triclinic C9H12O8Zn [P-1, no. 2] / r2SCAN+rVV10 / electron effective mass along a direction 3° from [100] 1.5 m₀ / electron effective mass me* at 19° from c 9.7 m₀ / conduction-band effective mass 20° off the ac-plane normal 23 m₀
rhombohedral RaGeF6 [R-3, no. 148] / r2SCAN / ab-plane effective electron mass 0.52 m₀ / electron m* (∥ c) 0.58 m₀
tetragonal CuGaCl4 [P-42c, no. 112] / r2SCAN / ab-plane effective electron mass 0.54 m₀ / electron m* (∥ c) 0.51 m₀
triclinic Ba3Sb2O6 [P-1, no. 2] / r2SCAN / electron effective mass along a direction 7° from [100] 1.4 m₀ / conduction-band effective mass 18° off the ac-plane normal 3.6 m₀ / effective mass of electrons along the ab-plane normal 10 m₀
tetragonal BaEuAg2Te2F2 [P4mm, no. 99] / r2SCAN / ab-plane effective electron mass 0.25 m₀ / electron m* (∥ c) 0.37 m₀
orthorhombic Li3VF6 [Pna21, no. 33] / r2SCAN+U / effective electron mass in the a direction 29 m₀ / electron effective mass along [010] 40 m₀
tetragonal Ba2InWO6 [I4/mmm, no. 139] / r2SCAN+U / ab-plane effective electron mass 3.1 m₀ / electron m* (∥ c) 1.9 m₀
monoclinic K2Cu2NpSe4 [C2/m, no. 12] / r2SCAN+rVV10 / electron effective mass along [010] 2.9 m₀ / electron effective mass along a direction 2° from [100] 33 m₀
triclinic C12H8FN2O2V [P-1, no. 2] / r2SCAN+rVV10 / me* at 15° from [10−1] 3.4 m₀ / me* at 6° from [101] 14 m₀
hexagonal ScHBr2 [P63/mmc, no. 194] / r2SCAN+rVV10 / ab-plane effective electron mass 2.5 m₀ / electron m* (∥ c) 1.1 m₀
rhombohedral UNpO4 [R-3m, no. 166] / r2SCAN+U / ab-plane effective electron mass 3.0 m₀ / electron m* (∥ c) 11 m₀
rhombohedral MnTi(PO4)2 [R3, no. 146] / r2SCAN+U / electron m* (∥ c) 25 m₀
monoclinic Ba2PH [P21/c, no. 14] / r2SCAN+rVV10 / electron effective mass along a direction 12° from [100] 0.47 m₀ / electron effective mass along [010] 0.89 m₀ / electron effective mass at 12° from the normal to the ab plane 1.5 m₀
trigonal La3CoAl2O9 [P-3m1, no. 164] / r2SCAN+U / ab-plane effective electron mass 1.7 m₀ / electron m* (∥ c) 3.1 m₀
trigonal PdF2 [P3121, no. 152] / r2SCAN / ab-plane effective electron mass 7.7 m₀ / electron m* (∥ c) 1.5 m₀
rhombohedral KBe2AlF8 [R-3m, no. 166] / r2SCAN / ab-plane effective electron mass 0.66 m₀ / electron m* (∥ c) 0.63 m₀
C10H10Br2Cu2N2 [P-1] / r2SCAN+rVV10 / me* at 14° from [101] 10 m₀ / me* at 15° from [10−1] 15 m₀ / conduction-band effective mass 18° off the ac-plane normal 32 m₀
monoclinic C8H12O4S [P21, no. 4] / r2SCAN+rVV10 / electron effective mass along [010] 4.2 m₀ / effective mass of conduction electrons along a direction inclined 17° to the reciprocal lattice vector a* 6.0 m₀ / electron effective mass me* at 17° from c 12 m₀
triclinic Mn3Cr2V(PO4)6 [P1, no. 1] / r2SCAN+U / [11−1]-direction electron mass 0.91 m₀ / me* at 10° from [1−11] 3.3 m₀ / me* at 9° from [1−1−1] 4.4 m₀
monoclinic FrCr5Se8 [C2/m, no. 12] / r2SCAN / me* at 20° from [101] 0.70 m₀ / electron effective mass along [010] 1.4 m₀ / me* at 19° from [10−1] 6.3 m₀
monoclinic NdGaGe2O7 [P21/c, no. 14] / r2SCAN / electron effective mass along [010] 0.36 m₀ / electron effective mass me* at 3° from c 0.38 m₀ / effective mass of conduction electrons along a direction inclined 3° to the reciprocal lattice vector a* 0.42 m₀
triclinic Sc2Se5O13 [P-1, no. 2] / r2SCAN+rVV10 / me* at 16° from [111] 3.5 m₀ / me* at 15° from [01−1] 4.7 m₀ / me* at 14° from [1−10] 6.5 m₀
orthorhombic RbMg2Cl5 [Cmcm, no. 63] / r2SCAN+rVV10 / effective electron mass in the a direction 0.40 m₀ / electron m* (∥ c) 0.42 m₀ / electron effective mass along [010] 0.49 m₀
orthorhombic NaLiMgCl4 [Imma, no. 74] / r2SCAN / electron effective mass along [010] 0.42 m₀ / effective electron mass in the a direction 0.43 m₀ / electron m* (∥ c) 0.45 m₀